Task: estimate the LAK on r2SCAN geometries result for an O atom (bonded to 1 In, 1 Ga and 1 Zn at 1.81 to 2.05 Å) in amorphous 1:4:1 indium-gallium-zinc oxide (quenched sample no. 7, free of defects) (remark: such values missed their lab check; a learned potential made the glass).
Answer: ¹⁷O quadrupolar coupling constant C_Q 5.14 MHz